Simulation summary

Compound  System  Method  Lattice parameter a [Å]  ρ [g cm⁻³]  Average nearest-neighbor distance [Å]  Minimum first-shell coordination distance d_min of Mg [Å]  Distance from Mg to its farthest first-shell neighbor [Å]  Average transverse strain [%]  observed
β-Mg2Si  -0.8% uniaxial strain along [111]  DFT (PBEsol)  6.313  2.025  2.720  2.720  2.738  0.164  unstrained Mg2Si (CaF2 type, Fm-3m): a = 6.351 Å (300 K); unstrained Mg2Si (Fm-3m): density 1.99 g/cm³ (300 K)